Simulation summary

(110) face of In₀.₅Ga₀.₅As with no preadsorbed species, etch step Cl2(g) → Cl (on 1 As) + Cl (on 1 Ga) (Cl2 breaking its Cl-Cl bond), 1.46 nm² cell / HSE06-D3(BJ)//r²SCAN+rVV10 (remark: its k-points omit Γ, so the gap may be too wide; the alloy is an ordered stand-in) / computed HOMO–LUMO gap of the thin slab before the step, including surface states: 1.97 eV / highest occupied orbital energy of the initial slab on the absolute vacuum scale: -5.54 eV / E_LUMO − E_vac of the slab before reaction: -3.56 eV / computed E_g of the thin slab at the TS, surface states included: 1.29 eV / computed energy gap E_g of the thin slab with its surface states after reaction, before product desorption: 1.96 eV
amorphous Si3N4 with 4.3 F and 4.3 NH per nm², etch step (*N)SiF3 + CHF3(g) → *N(CHF2) + SiF4(g) (CHF3 breaking the last Si-N back bond; once the site has reacted with 2 HF), at the Si that starts bonded to F at 1.57, F at 1.58, F at 1.58 and N at 1.67 Å, whose 1.67 Å bond breaks, 1.16 nm² cell / HSE06-D3(BJ)//r²SCAN+rVV10 (remark: its edge-sharing tetrahedra may be unusually reactive; one patch of a glass that a learned potential made; one site of one small amorphous model; the surface is metastable, as it has a lower form) / computed band gap E_g of the thin slab after reaction (surface states included, any gas-phase product removed): 5.07 eV / E_HOMO of the reacted slab (E_vac = 0, any gas product removed): -6.67 eV / position of the slab's lowest empty electronic level after the step and loss of any gaseous product (vacuum level set to zero): -1.60 eV
H-terminated Si(100)-(2×1) (one H per dimer atom), etch step (*Si)2(*SiH)Si• + PF5(g) → (*Si)2(*SiH)SiF + PF4(g) (the dangling bond taking F from PF5), 1.18 nm² cell / HSE06-D3(BJ)//r²SCAN+rVV10 (remark: its k-points omit Γ, so the gap may be too wide; other bonds change too) / computed E_g of the thin slab at the TS, surface states included: 0.74 eV
β-Ga₂O₃(010) surface without terminating groups, etch step *GaF + HF(g) → *GaF-F + H (on 1 O), where F is shared with Ga (HF splitting its H-F bond; once the site has reacted with 1 HF), 1.37 nm² cell / HSE06-D3(BJ)//r²SCAN+rVV10 (remark: the surface is metastable, as it has a lower form) / computed HOMO–LUMO gap of the thin slab before the step, including surface states: 3.04 eV / highest occupied orbital energy of the initial slab on the absolute vacuum scale: -7.33 eV / E_LUMO − E_vac of the slab before reaction: -4.30 eV
Si₀.₅Ge₀.₅(100)(2×1) with two F per dimer (one on each atom), etch step F2(g) → F (on a further Si) + F (on the site's own Si), with the surface's Ge-Si and Si-Ge parted (the first reaction of F2 near the Si-Si back bond of (*Ge)(*Si)SiF2; once the site has reacted with 1 F2), at a site with one Si that starts bonded to F at 1.59, F at 1.59, Si at 2.34 and Ge at 2.38 Å, 1.22 nm² cell / HSE06-D3(BJ)//r²SCAN+rVV10 (remark: its k-points omit Γ, so the gap may be too wide; one random arrangement of the alloy) / computed HOMO–LUMO gap of the thin slab before the step, including surface states: 1.90 eV / highest occupied orbital energy of the initial slab on the absolute vacuum scale: -7.40 eV / E_LUMO − E_vac of the slab before reaction: -5.50 eV / computed energy gap E_g of the thin slab with its surface states after reaction, before product desorption: 1.72 eV
bare Ge(111), with adatoms and rest atoms (2×2), etch step ClF3(g) → ClF (near the surface, with no covalent bond to it) + 2 F (each on 1 Ge) (ClF3 breaking its Cl-F bond), 1.66 nm² cell / HSE06-D3(BJ)//r²SCAN+rVV10 (remark: its k-points omit Γ, so the gap may be too wide) / computed HOMO–LUMO gap of the thin slab before the step, including surface states: 0.86 eV / highest occupied orbital energy of the initial slab on the absolute vacuum scale: -4.87 eV / E_LUMO − E_vac of the slab before reaction: -4.01 eV / computed energy gap E_g of the thin slab with its surface states after reaction, before product desorption: 0.81 eV
α-cristobalite SiO2(101) with 4.9 single silanols per nm², reaction O-WF5* + H2S → O-WF4(SH)* + HF (co-reactant's ligand exchange; following O-H* + WF6 → O-WF5* + HF; the grafted W is bonded to one O of the surface), 1.63 nm² cell / HSE06-D3(BJ)//r²SCAN+rVV10 / computed HOMO–LUMO gap of the thin slab before reaction (including surface states): 4.51 eV / top of the slab's occupied states referenced to vacuum before the step: -9.41 eV / vacuum-referenced LUMO level of the slab prior to the reaction: -4.90 eV / computed thin-slab E_g at the TS including surface states: 3.79 eV / computed band gap of the thin slab after the reaction step (surface states included, any gas-phase product removed): 3.37 eV / post-reaction HOMO level of the slab relative to E_vac (any gaseous by-product removed): -8.38 eV
bare rutile SnO2(110), etch step Br2(g) → Br (on 1 O) + Br (on 1 Sn) (Br2 breaking its Br-Br bond), 1.29 nm² cell / HSE06-D3(BJ)//r²SCAN+rVV10 (remark: sensitive to the slab's thickness) / computed HOMO–LUMO gap of the thin slab before the step, including surface states: 2.39 eV / highest occupied orbital energy of the initial slab on the absolute vacuum scale: -8.66 eV / E_LUMO − E_vac of the slab before reaction: -6.28 eV / computed energy gap E_g of the thin slab with its surface states after reaction, before product desorption: 1.81 eV
clean (112̄0) surface of AlN, reaction GaCl3(g) → GaCl2* + Cl* (dissociative adsorption; GaCl2 goes to the Al atom and Cl to the N atom) at two bonded surface atoms (bare Al and bare N), 1.07 nm² cell / HSE06-D3(BJ)//r²SCAN+rVV10 (remark: its k-points omit Γ, so the gap may be too wide) / computed HOMO–LUMO gap of the thin slab before reaction (including surface states): 4.75 eV / top of the slab's occupied states referenced to vacuum before the step: -6.55 eV / vacuum-referenced LUMO level of the slab prior to the reaction: -1.80 eV / computed thin-slab E_g at the TS including surface states: 0.70 eV
(110)-oriented GaP surface, otherwise free of adsorbates, reaction Ga(CH3)2* → GaCH3* + CH3* (decomposition of an adsorbed fragment; the group's CH3 moves to a surface Ga atom that is bonded to its site, and its Ga atom bonds to a surface Ga atom that is bonded to its site) at two bonded surface atoms (Ga-CH3 and P-Ga(CH3)2), 1.25 nm² cell / HSE06-D3(BJ)//r²SCAN+rVV10 (remark: its k-points omit Γ, so the gap may be too wide) / computed HOMO–LUMO gap of the thin slab before reaction (including surface states): 2.39 eV / top of the slab's occupied states referenced to vacuum before the step: -5.55 eV / vacuum-referenced LUMO level of the slab prior to the reaction: -3.16 eV / computed thin-slab E_g at the TS including surface states: 2.36 eV / computed band gap E_g of the thin slab with its surface states in the product-adsorbed configuration: 2.36 eV
amorphous InGaZnO4 with 6.9 OH per nm², reaction OH* + HCOOH → O2CH* + H2O (surface group's replacement), 1.16 nm² cell / HSE06-D3(BJ)//r²SCAN+rVV10 (remark: one patch of a glass that a learned potential made) / computed HOMO–LUMO gap of the thin slab before reaction (including surface states): 3.01 eV / top of the slab's occupied states referenced to vacuum before the step: -6.69 eV / vacuum-referenced LUMO level of the slab prior to the reaction: -3.68 eV / computed band gap of the thin slab after the reaction step (surface states included, any gas-phase product removed): 2.96 eV / post-reaction HOMO level of the slab relative to E_vac (any gaseous by-product removed): -6.49 eV / slab ε_LUMO referenced to the vacuum level (after the step, any evolved gas removed): -3.53 eV
bare amorphous Al2O3, etch step ClF3(g) → ClF2 (on 1 Al and 1 O) + F (on 1 Al) (ClF3 breaking its Cl-F bond), 1.11 nm² cell / HSE06-D3(BJ)//r²SCAN+rVV10 (remark: one patch of a glass that a learned potential made) / computed HOMO–LUMO gap of the thin slab before the step, including surface states: 5.36 eV / highest occupied orbital energy of the initial slab on the absolute vacuum scale: -8.05 eV / E_LUMO − E_vac of the slab before reaction: -2.69 eV